DFT results

Ru(0001), with a quarter layer of O in hcp hollows (2×2), F atom (bonded to S; one of 2 alike) of intact adsorbed SF4, coverage 0.99 per nm² by RPBE ΔSCF on r²SCAN+rVV10 geometries (remark: not checked against measurements; at best metastable, as a reacted form is lower; a bond of the surface opens) => ΔEB(F 1s) + Φ(adsorbate-free surface), relative to gaseous SF4 F bonded to S at 1.56 Å -5.01 eV
bare (100) face of MgO, F atom (bonded to 2 Mg of the surface) of reacted XeF2 (split into Xe (with no bond to the surface) and 2 × F (on Mg)), coverage 0.71 per nm² by HSE06 ΔSCF on r²SCAN+rVV10 geometries (remark: not checked against measurements; other products may be lower) => chemical shift ΔEb of the fluorine 1s binding energy relative to fluorine bonded to xenon in XeF2 vapour -3.66 eV
clean (101)-oriented anatase-type TiO2 surface, F atom (bonded to Si; one of 2 alike) of intact adsorbed SiF4, coverage 0.86 per nm² by PBEsol ΔSCF on r²SCAN+rVV10 geometries (remark: not checked against measurements; at best metastable, as a reacted form is lower) => chemical shift ΔEb of the fluorine 1s binding energy relative to fluorine bonded to silicon in SiF4 vapour -3.04 eV
clean (001) face of HfO2 in the monoclinic phase, F atom (in F3Si; bonded to Si, and to Hf of the surface) of reacted SiF4 (split into F3Si (on Hf and O) and F (on Hf)), coverage 0.95 per nm² by HSE06 ΔSCF on r²SCAN+rVV10 geometries (remark: not checked against measurements; the surface is metastable, as it has a lower form; other products may be lower) => chemical shift ΔEb of the fluorine 1s binding energy relative to fluorine bonded to silicon in SiF4 vapour -0.56 eV
hafnon (HfSiO4), Si–F defect pair (Si_Hf–F_O), charge -1, atom: F with 1 Si at 1.62 Å and 1 Hf at 2.36 Å, part of the defect by HSE06 ΔSCF on r²SCAN geometries (remark: such values missed their lab check, which had only other elements) => F 1s XPS chemical shift vs. F on the O site (q = +1) -1.72 eV
bromellite (BeO), F–B defect pair (F_O–B_Be), charge -2, atom: F with 3 Be at 1.54 to 1.73 Å, part of the defect by PBEsol ΔSCF on r²SCAN geometries (remark: such values missed their lab check, which had only other elements) => F 1s XPS chemical shift vs. F on the O site (q = +1) -3.32 eV
bare (0001)-oriented cobalt surface, F atom (bonded to 3 Co of the surface; one of 3 alike) of reacted ClF3 (split into Cl (on Co) and 3 × F (on Co)), coverage 1.19 per nm² by RPBE ΔSCF on r²SCAN+rVV10 geometries (remark: not checked against measurements; other products may be lower) => ΔEB(F 1s) + Φ(adsorbate-free surface), relative to the average over 3 F bonded to Cl in gaseous ClF3 -4.48 eV
TiN(111), with a full layer of NH in the places of the next N, F atom (bonded to Ti of the surface; accepting an H bond from N; one of 2 alike) of reacted SF6 (split into F4S (with no bond to the surface) and 2 × F (on Ti)), coverage 1.08 per nm² by PBEsol ΔSCF on r²SCAN+rVV10 geometries (remark: not checked against measurements; an idealized termination; other products may be lower) => BE(F 1s) + Φ(adsorbate-free surface) − BE(F 1s, F bonded to S in SF6 gas) -8.24 eV
AlN(0001) with 75% NH2 and 25% NH3 on the top-layer Al sites, F atom (in C4HF5; bonded to C; F-C 1.39 Å; one of 3 alike) of reacted hexafluorobutadiene (split into C4HF5 (with H from the slab, on N) and F (with no bond to the surface)), coverage 1.00 per nm² by PBEsol ΔSCF on r²SCAN+rVV10 geometries (remark: not checked against measurements; the slab has an unscreened polarization field; other products may be lower) => ΔBE F 1s vs. gaseous C4F6 reference averaged over 6 F atoms bonded to C -4.23 eV
distorted form of the adsorbate-free c-TaN(100) surface, F atom (bonded to C; one of 3 alike) of intact adsorbed CF3COOH, coverage 0.65 per nm² by RPBE ΔSCF on r²SCAN+rVV10 geometries (remark: not checked against measurements; the thin slab distorts; the surface is metastable, as it has a lower form; the slab is probably too thin, so it may be 0.4 eV off) => BE(F 1s) + Φ(adsorbate-free surface) − BE(F 1s, F bonded to C in CF3COOH gas) -3.18 eV
pristine (010) facet of β-phase Ga2O3, F atom (in C4F5; bonded to C; F-C 1.30 Å) of reacted hexafluorobutadiene (split into F (on Ga) and C4F5 (on Ga and O)), coverage 0.73 per nm² by PBEsol ΔSCF on r²SCAN+rVV10 geometries (remark: not checked against measurements; the surface is metastable, as it has a lower form; other products may be lower) => ΔEB(F 1s) relative to gas-phase C4F6, F bonded to C at 1.31 Å -1.52 eV
Si(100)-(2×1):H with H–Si–Si–H dimers, F atom (bonded to Si of the surface) of adsorbed atomic F, coverage 0.85 per nm² by HSE06 ΔSCF on r²SCAN+rVV10 geometries (remark: not checked against measurements; a bond of the surface opens) => chemical shift ΔEb of the fluorine 1s binding energy relative to fluorine bonded to hydrogen in HF vapour -4.20 eV
Ge(100)-2×1 surface saturated with H–Ge–Ge–OH dimers, all oriented the same way within a row, F atom (in F5W; bonded to W) of the adsorbed product of the step O-H* + WF6 → O-WF5* + HF, coverage 0.78 per nm² by PBEsol ΔSCF on r²SCAN+rVV10 geometries (remark: not checked against measurements; the product may have lower forms; less sure, as electrons probably drifted into a level that the hole pulls down) => chemical shift ΔEb of the fluorine 1s binding energy relative to fluorine bonded to tungsten in WF6 vapour -3.81 eV
clean Si-Co-Si trilayer-terminated CoSi2(111), F atom (bonded to Si of the surface; one of 3 alike) of reacted SF4 (split into FS (on Co and Si) and 3 × F (on Si)), coverage 0.91 per nm² by RPBE ΔSCF on r²SCAN+rVV10 geometries (remark: not checked against measurements; other products may be lower) => ΔEB(F 1s) + Φ(adsorbate-free surface), relative to the average over 4 F bonded to S in gaseous SF4 -3.84 eV
hexagonal La2O3 (space group No. 164), F–Al defect pair (F_O–Al_La), charge +1, on the O site with 6 La at 2.73 Å, atom: F with 5 La at 2.56 to 2.88 Å and 6 O at 2.95 to 3.21 Å, part of the defect by HSE06 ΔSCF on r²SCAN geometries (remark: such values missed their lab check, which had only other elements) => F 1s XPS chemical shift vs. F on the O site (q = +1) -0.35 eV
bare (111)-oriented iridium surface, F atom (bonded to Ta; 4.4 Å above the adsorbate-free surface's top heavy atom) of intact adsorbed TaF5, coverage 0.98 per nm² by r²SCAN ΔSCF on r²SCAN+rVV10 geometries (remark: not checked against measurements; a charge-transfer final state, so the main line may lie higher) => ΔEB(F 1s) + Φ(adsorbate-free surface), relative to the average over 5 F bonded to Ta in gaseous TaF5 -3.42 eV, final-state (screening) part of the F 1s shift (relative to F bonded to Ta in gaseous TaF5, a mean over 5 such atoms, after adding the adsorbate-free surface's work function) -2.47 eV
bixbyite In2O3 exposing an adsorbate-free (111) plane, F atom (bonded to Mo; one of 4 alike) of intact adsorbed MoF6, coverage 0.56 per nm² by HSE06 ΔSCF on r²SCAN+rVV10 geometries (remark: not checked against measurements; partly dissociated, with a bond stretched by over 18%; at best metastable, as a reacted form is lower; a bond of the surface opens) => chemical shift ΔEb of the fluorine 1s binding energy relative to fluorine bonded to molybdenum in MoF6 vapour -3.65 eV
amorphous SiO2 (OSiMe3: 2.1 nm⁻², OH: 2.1 nm⁻²), F atom (in C2HF3O2; bonded to C; one of 3 alike) of reacted CF3COOH (turned into C3H4F3O2 (with CH3 from the slab, on Si)), coverage 0.69 per nm² by r²SCAN ΔSCF on r²SCAN+rVV10 geometries (remark: not checked against measurements; one small patch, and a learned potential made the glass; the surface is metastable, as it has a lower form; other products may be lower) => chemical shift ΔEb of the fluorine 1s binding energy relative to fluorine bonded to carbon in CF3COOH vapour -1.61 eV, initial-state contribution to the F 1s core-level shift relative to F bonded to C in gas-phase CF3COOH -0.93 eV, final-state term of ΔBE(F 1s) vs. gas-phase CF3COOH (reference F bonded to C) -0.68 eV
bare (110) face of NiAl, F atom (bonded to 2 Al of the surface) of reacted SF4 (split into S (on Al and Ni), 2 × F (on Al and Ni) and 2 × F (on Al)), coverage 1.08 per nm² by RPBE ΔSCF on r²SCAN+rVV10 geometries (remark: not checked against measurements; other products may be lower) => ΔEB(F 1s) + Φ(adsorbate-free surface), relative to the average over 4 F bonded to S in gaseous SF4 -4.17 eV
clean (10-10) surface of wurtzite ZnO, F atom (in F4W; bonded to W; one of 3 alike) of the adsorbed product of the step WF5* → WF4* + F* (earlier: WF6 dissociates at its bond to F), coverage 0.75 per nm² by r²SCAN ΔSCF on r²SCAN+rVV10 geometries (remark: not checked against measurements; the product may have lower forms; less sure, as electrons probably drifted into a level that the hole pulls down) => chemical shift ΔEb of the fluorine 1s binding energy relative to fluorine bonded to tungsten in WF6 vapour -2.87 eV, final-state term of ΔBE(F 1s) vs. gas-phase WF6 (reference F bonded to W) -1.46 eV
bare (10-10) face of GaN, F atom (bonded to Mo, and to Ga of the surface; F-Mo 2.10 Å, F-surface Ga 1.95 Å) of intact adsorbed MoF6, coverage 1.01 per nm² by r²SCAN ΔSCF on r²SCAN+rVV10 geometries (remark: not checked against measurements) => chemical shift ΔEb of the fluorine 1s binding energy relative to fluorine bonded to molybdenum in MoF6 vapour -2.91 eV, initial-state contribution to the F 1s core-level shift relative to F bonded to Mo in gas-phase MoF6 -1.46 eV, final-state term of ΔBE(F 1s) vs. gas-phase MoF6 (reference F bonded to Mo) -1.45 eV
pristine C54 TiSi2(001), F atom (in C4F3; bonded to C; one of 3 alike) of reacted hexafluorobutadiene (split into C4F3 (on Si and Ti) and 3 × F (on Ti)), coverage 0.64 per nm² by RPBE ΔSCF on r²SCAN+rVV10 geometries (remark: not checked against measurements; the thin slab distorts; the surface is metastable, as it has a lower form; other products may be lower) => ΔEB(F 1s) + Φ(adsorbate-free surface), relative to the average over 6 F bonded to C in gaseous C4F6 -4.42 eV
bare (110) face of RuAl, F atom (bonded to Al of the surface) of reacted SF4 (split into FS (on Ru), F (on Al) and 2 × F (on Al and Ru)), coverage 1.00 per nm² by RPBE ΔSCF on r²SCAN+rVV10 geometries (remark: not checked against measurements; other products may be lower) => ΔEB(F 1s) + Φ(adsorbate-free surface), relative to the average over 4 F bonded to S in gaseous SF4 -5.16 eV
pristine (0001) facet of β-phase Si3N4, F atom (in C2F2; bonded to C; F-C 1.35 Å) of reacted hexafluorobutadiene (split into C2F3 (on N and Si), C2F2 (on N and Si) and F (on Si)), coverage 0.67 per nm² by HSE06 ΔSCF on r²SCAN+rVV10 geometries (remark: not checked against measurements; the surface is metastable, as it has a lower form; other products may be lower) => ΔEB(F 1s) relative to gas-phase C4F6, F bonded to C at 1.35 Å -1.77 eV
bare (110) face of InP, F atom (bonded to P of the surface) of reacted ClF3 (split into Cl (on In and P), 2 × F (on In) and F (on P)), coverage 0.68 per nm² by PBEsol ΔSCF on r²SCAN+rVV10 geometries (remark: not checked against measurements; other products may be lower) => ΔBE F 1s vs. gaseous ClF3 reference averaged over 3 F atoms bonded to Cl -2.00 eV
molybdenite (MoS2) (space group No. 194), Nb–F defect pair (Nb_Mo–F_S), 2H polytype, at the measured lattice, charge 0, atom: F with 2 Mo at 2.21 Å, 1 Nb at 2.22 Å and 1 S at 2.82 Å, part of the defect by HSE06 ΔSCF on r²SCAN geometries (remark: such values missed their lab check, which had only other elements) => F 1s XPS chemical shift vs. F on the S site (q = -1) 2.31 eV
hydroxylated rutile-phase SnO2(110) with 4.7 on-top OH and 4.7 bridging OH per square nanometre, F atom (in F5W; bonded to W) of the adsorbed product of the step O-H* + WF6 → O-WF5* + HF, coverage 0.78 per nm² by HSE06 ΔSCF on r²SCAN+rVV10 geometries (remark: not checked against measurements; the product may have lower forms; less sure, as electrons probably drifted into a level that the hole pulls down) => chemical shift ΔEb of the fluorine 1s binding energy relative to fluorine bonded to tungsten in WF6 vapour -3.12 eV
bare NiSi (010) substrate (Pnma axes, b < a, c), F atom (bonded to C; one of 3 alike) of intact adsorbed CF3, coverage 0.89 per nm² by RPBE ΔSCF on r²SCAN+rVV10 geometries (remark: not checked against measurements; the thin slab distorts; the surface is metastable, as it has a lower form; at best metastable, as a reacted form is lower) => BE(F 1s) + Φ(adsorbate-free surface) − BE(F 1s, F bonded to H in HF gas) -3.16 eV